First-principles data

4H-SiC (11$\bar{2}$0), clean, C atom (in CH3; bonded to 3 H, and to Si of the surface) of reacted InMe3 (split into CH3In (on C and Si), CH3 (on Si) and CH3 (on C)), coverage 0.93 per nm²
functional: PBEsol ΔSCF on r2SCAN+rVV10 geometries
remark: its lab check passed, but had no case like this; other products may be lower
C 1s binding energy (referenced to the vacuum level of the adsorbate-free surface, calibrated to one measured line): 288.76 eV
C 1s BE shift from the substrate signal: 0.66 eV

bare (10$\bar{1}$0) face of GaN, C atom (in C5HF6O2; bonded to O and 2 C, and to N of the surface) of reacted hexafluoroacetylacetone (enol) (split into C5HF6O2 (on Ga and N) and H (on N)), coverage 1.01 per nm²
functional: r2SCAN ΔSCF on r2SCAN+rVV10 geometries
remark: its lab check passed, but had no case like this; other products may be lower
C 1s binding energy (referenced to the vacuum level of the adsorbate-free surface, calibrated to one measured line): 292.60 eV

TiN(111), with a full layer of O in the places of the next N, and H on one O in three, C atom (bonded to 2 F, and to O and Ti of the surface) of intact adsorbed CF2, coverage 1.08 per nm²
functional: RPBE ΔSCF on r2SCAN+rVV10 geometries
remark: its lab check passed, but had no case like this; an idealized termination; at best metastable, as a reacted form is lower
C 1s binding energy (referenced to the Fermi level, calibrated to one measured line): 288.62 eV

clean ($\bar{1}$11) face of ZrO$_2$ in the monoclinic phase, C atom (bonded to H, N and 2 C; one of 2 alike) of intact adsorbed SiH3(NiPr2), coverage 0.75 per nm²
functional: r2SCAN ΔSCF on r2SCAN+rVV10 geometries
remark: its lab check passed, but had no case like this
C 1s binding energy (referenced to the vacuum level of the adsorbate-free surface, calibrated to one measured line): 290.25 eV

bare (100)-oriented copper surface, C atom (in CO; bonded to O, and to 4 Cu of the surface) of the adsorbed product of the step CoCp(CO)2 → Co(C5H5)(CO)* + CO*, coverage 0.99 per nm²
functional: RPBE ΔSCF on r2SCAN+rVV10 geometries
remark: its lab check passed, but had no case like this; the product may have lower forms
C 1s binding energy (referenced to the Fermi level, calibrated to one measured line): 285.43 eV

α-quartz SiO2(0001) with 9.7 geminal silanols per nm², C atom (bonded to 2 H, and to O and Si of the surface) of intact adsorbed CH2, coverage 0.70 per nm²
functional: r2SCAN ΔSCF on r2SCAN+rVV10 geometries
remark: its lab check passed, but had no case like this; at best metastable, as a reacted form is lower
C 1s binding energy (referenced to the vacuum level of the adsorbate-free surface, calibrated to one measured line): 291.55 eV

fluorinated bixbyite Y2O3(111), with 3.1 bridging F per nm², C atom (in C5HF6O2; bonded to O and 2 C; one of 2 alike) of reacted hexafluoroacetylacetone (enol) (split into C5HF6O2 (on Y) and H (on O)), coverage 0.52 per nm²
functional: r2SCAN ΔSCF on r2SCAN+rVV10 geometries
remark: its lab check passed, but had no case like this; other products may be lower; less sure, as electrons probably drifted into a level that the hole pulls down
C 1s binding energy (referenced to the vacuum level of the adsorbate-free surface, calibrated to one measured line): 292.49 eV

hydroxyl-covered (0001) face of alpha-Al$_2$O$_3$ bearing 15.3 bridged OH groups per square nanometre, C atom (in a molecule with no bond to the surface; bonded to O and Ru; one of 3 alike) of intact adsorbed tricarbonyl(2,3-dimethylbutadiene)ruthenium, coverage 0.73 per nm²
functional: PBEsol ΔSCF on r2SCAN+rVV10 geometries
remark: its lab check passed, but had no case like this
C 1s binding energy (referenced to the vacuum level of the adsorbate-free surface, calibrated to one measured line): 291.73 eV

bare (010)-oriented β-Ga$_2$O$_3$ surface, C atom (in C4H10Al; bonded to 2 H, C and Al) of reacted AlEt3 (split into C4H10Al (on Ga and O) and C2H5 (on Ga)), coverage 0.73 per nm²
functional: HSE06 ΔSCF on r2SCAN+rVV10 geometries
remark: its lab check passed, but had no case like this; the surface is metastable, as it has a lower form; other products may be lower
C 1s binding energy (referenced to the vacuum level of the adsorbate-free surface, calibrated to one measured line): 289.48 eV

bare (110) face of InP, C atom (bonded to 3 H and N; one of 4 alike) of intact adsorbed SiMe2(NMe2)2, coverage 0.68 per nm²
functional: HSE06 ΔSCF on r2SCAN+rVV10 geometries
remark: its lab check passed, but had no case like this
C 1s binding energy (referenced to the vacuum level of the adsorbate-free surface, calibrated to one measured line): 290.88 eV

fluorinated monoclinic HfO2(001), with 7.6 bridging F per nm², C atom (bonded to H and 2 C) of intact adsorbed acetylacetone (enol), coverage 0.95 per nm²
functional: HSE06 ΔSCF on r2SCAN+rVV10 geometries
remark: its lab check passed, but had no case like this; one of several forms of this termination; the surface is metastable, as it has a lower form
C 1s binding energy (referenced to the vacuum level of the adsorbate-free surface, calibrated to one measured line): 290.82 eV

amorphous InGaZnO$_4$ with 6.9 OH groups/nm², C atom (bonded to 3 H and C; one of 6 alike) of intact adsorbed SiH2(NHtBu)2, coverage 0.43 per nm²
functional: PBEsol ΔSCF on r2SCAN+rVV10 geometries
remark: its lab check passed, but had no case like this; one small patch, and a learned potential made the glass; the surface is metastable, as it has a lower form; a bond of the surface opens
C 1s binding energy (referenced to the vacuum level of the adsorbate-free surface, calibrated to one measured line): 289.70 eV

bare (111)-oriented iridium surface, C atom (bonded to 3 H and N; C-N 1.44 Å) of intact adsorbed Al(NMe2)3, coverage 0.98 per nm²
functional: PBEsol ΔSCF on r2SCAN+rVV10 geometries
remark: its lab check passed, but had no case like this
C 1s binding energy (referenced to the Fermi level, calibrated to one measured line): 284.65 eV

fluorine-passivated Si(100)-2×1 surface with a single F on every dimer atom, C atom (in C6H16NSi; bonded to 3 H and C; one of 4 alike) of reacted SiH3(NiPr2) (split into C6H16FNSi (with F from the slab, with no bond to the surface) and H (on Si)), coverage 0.85 per nm²
functional: HSE06 ΔSCF on r2SCAN+rVV10 geometries
remark: its lab check passed, but had no case like this; other products may be lower
C 1s binding energy (referenced to the vacuum level of the adsorbate-free surface, calibrated to one measured line): 290.13 eV

hydroxylated w-ZnO(0001) with a bridging OH coverage of 5.6 nm⁻², C atom (in C2H5OZn; bonded to 3 H and C) of the adsorbed product of the step O-ZnEt* + N2O → O-Zn(OEt)* + N2 (earlier: ZnEt2 binds at O-H and loses Et as C2H6), coverage 0.92 per nm²
functional: r2SCAN ΔSCF on r2SCAN+rVV10 geometries
remark: its lab check passed, but had no case like this; the slab has an unscreened polarization field; the slab's own field lowers the top's lines by roughly 0.2 eV against the substrate's; the product may have lower forms
C 1s binding energy (referenced to the vacuum level of the adsorbate-free surface, calibrated to one measured line): 287.94 eV

bare (0001)-oriented β-Si$_3$N$_4$ surface, C atom (in C6H18N3Si; bonded to 3 H and N; C-N 1.49 Å) of reacted SiH(NMe2)3 (split into C6H18N3Si (on N and Si) and H (on N)), coverage 0.67 per nm²
functional: HSE06 ΔSCF on r2SCAN+rVV10 geometries
remark: its lab check passed, but had no case like this; the surface is metastable, as it has a lower form; other products may be lower
C 1s binding energy (referenced to the vacuum level of the adsorbate-free surface, calibrated to one measured line): 290.53 eV

Ti$_3$AlC(001)/a-HfO$_2$/Ti$_3$AlC(001) MIM structure, C atom (bonded to 6 Ti at 2.07 to 2.12 Å; 2.9 Å from the defect's centre; 2.0 Å into the electrode from the electrode's outer plane) at interstitial H (4.0 Å into the electrode from the electrode's outer plane) in a stack
functional: LAK ΔSCF on r2SCAN geometries
remark: atoms' shifts narrowly missed their lab check; one small model of the interface; the stack's own moments are left out
C 1s BE (vs. E$_F$, calibrated to one measured line): 282.18 eV
C 1s binding energy shift with respect to the average peak position within the electrode without the defect: 0.07 eV

bare C54-TiSi2(001), C atom (bonded to 3 H and N; one of 8 alike) of intact adsorbed Zr(NMe2)4, coverage 0.64 per nm²
functional: PBEsol ΔSCF on r2SCAN+rVV10 geometries
remark: its lab check passed, but had no case like this; the thin slab distorts; the surface is metastable, as it has a lower form; a bond of the surface opens
C 1s binding energy (referenced to the Fermi level, calibrated to one measured line): 285.81 eV

bare (110)-oriented molybdenum surface, C atom (bonded to 4 C; one of 2 alike) of intact adsorbed 2,2,6,6-tetramethyl-3,5-heptanedione (enol), coverage 0.65 per nm²
functional: PBEsol ΔSCF on r2SCAN+rVV10 geometries
remark: its lab check passed, but had no case like this
C 1s binding energy (referenced to the Fermi level, calibrated to one measured line): 285.54 eV

(0001) face of hexagonal-phase La$_2$O$_3$ after hydroxylation, with OH at an areal density of 10.0 nm⁻², C atom (in C2H5Al; bonded to 3 H and C) of the adsorbed product of the step O-H* + O-AlEt2* → (O)2AlEt* + C2H6 (earlier: AlEt3 monomer binds at O-H and loses Et as C2H6), coverage 0.83 per nm²
functional: r2SCAN ΔSCF on r2SCAN+rVV10 geometries
remark: its lab check passed, but had no case like this; one of several forms of this termination; the surface is metastable, as it has a lower form; the product may have lower forms; a little less sure, as it converged slowly
C 1s binding energy (referenced to the vacuum level of the adsorbate-free surface, calibrated to one measured line): 288.61 eV

clean (101)-oriented anatase-type TiO$_2$ surface, C atom (bonded to H, O and 2 C) of intact adsorbed iPrOH, coverage 0.86 per nm²
functional: PBEsol ΔSCF on r2SCAN+rVV10 geometries
C 1s binding energy (referenced to the vacuum level of the adsorbate-free surface, calibrated to one measured line): 292.07 eV

bare W(110), C atom (bonded to H and 2 C, and to 2 W of the surface; C-C 1.44 to 1.46 Å, C-surface W 2.54 to 2.62 Å) of intact adsorbed benzotriazole, coverage 0.88 per nm²
functional: RPBE ΔSCF on r2SCAN+rVV10 geometries
remark: its lab check passed, but had no case like this
C 1s binding energy (referenced to the Fermi level, calibrated to one measured line): 284.58 eV

bare Ge(100), with buckled dimers (p(2×2)), C atom (bonded to 3 H and Al; one of 2 alike) of intact adsorbed AlMe2Cl, coverage 0.78 per nm²
functional: r2SCAN ΔSCF on r2SCAN+rVV10 geometries
remark: its lab check passed, but had no case like this; at best metastable, as a reacted form is lower
C 1s binding energy (referenced to the vacuum level of the adsorbate-free surface, calibrated to one measured line): 288.06 eV

bixbyite In$_2$O$_3$(111) fluorinated to 3.4 bridge-bonded F atoms nm⁻², C atom (in C5H7O2; bonded to H and 2 C) of reacted acetylacetone (enol) (split into C5H7O2 (on In) and H (on O)), coverage 0.56 per nm²
functional: PBEsol ΔSCF on r2SCAN+rVV10 geometries
remark: its lab check passed, but had no case like this; other products may be lower
C 1s binding energy (referenced to the vacuum level of the adsorbate-free surface, calibrated to one measured line): 289.62 eV

clean p(2×2)-reconstructed Si$_{0.5}$Ge$_{0.5}$(100) surface with asymmetric dimers, C atom (in C9H17HfN2; bonded to H, 2 C and Hf; one of 5 alike) of reacted HfCp(NMe2)3 (split into C9H17HfN2 (on Ge) and C2H6N (on Si)), coverage 0.82 per nm²
functional: r2SCAN ΔSCF on r2SCAN+rVV10 geometries
remark: its lab check passed, but had no case like this; one random arrangement of the alloy; other products may be lower
C 1s binding energy (referenced to the vacuum level of the adsorbate-free surface, calibrated to one measured line): 289.82 eV

bare (0001)-oriented ruthenium surface, C atom (bonded to 3 H and N) of intact adsorbed HNEtMe, coverage 0.99 per nm²
functional: PBEsol ΔSCF on r2SCAN+rVV10 geometries
remark: its lab check passed, but had no case like this
C 1s binding energy (referenced to the Fermi level, calibrated to one measured line): 285.46 eV

bare (111)-oriented platinum surface, C atom (in C2H6N; bonded to 3 H and N; one of 2 alike) of the adsorbed product of the step Ti(NMe2)4 → Ti(NMe2)3* + NMe2*, coverage 0.94 per nm²
functional: PBEsol ΔSCF on r2SCAN+rVV10 geometries
remark: its lab check passed, but had no case like this; the program warned about the relaxation's electronic state; the product may have lower forms
C 1s binding energy (referenced to the Fermi level, calibrated to one measured line): 284.97 eV

bare (110)-oriented tantalum surface, C atom (in C2H6N; bonded to 3 H and N; one of 2 alike) of the adsorbed product of the step Ti(NMe2)4 → Ti(NMe2)3* + NMe2*, coverage 0.81 per nm²
functional: RPBE ΔSCF on r2SCAN+rVV10 geometries
remark: its lab check passed, but had no case like this; the product may have lower forms
C 1s binding energy (referenced to the Fermi level, calibrated to one measured line): 285.43 eV

bare (10$\bar{1}$0) face of AlN, C atom (in C4H10Ga; bonded to 3 H and C; one of 2 alike) of reacted GaEt3 (split into C4H10Ga (on Al and N) and C2H5 (on Al)), coverage 1.08 per nm²
functional: PBEsol ΔSCF on r2SCAN+rVV10 geometries
remark: its lab check passed, but had no case like this; other products may be lower
C 1s binding energy (referenced to the vacuum level of the adsorbate-free surface, calibrated to one measured line): 290.34 eV

bare (0001)-oriented titanium surface, C atom (in C6H12NSi2; bonded to 3 H and Si; C-Si 1.87 Å; one of 2 alike) of reacted SiMe3(NHSiMe3) (split into C6H12NSi2 (on Ti) and 7 × H (on Ti)), coverage 0.84 per nm²
functional: r2SCAN ΔSCF on r2SCAN+rVV10 geometries
remark: its lab check passed, but had no case like this; other products may be lower; the hole is probably overscreened in this small cell; a charge-transfer final state, so the main line may lie higher
C 1s binding energy (referenced to the Fermi level, calibrated to one measured line): 284.44 eV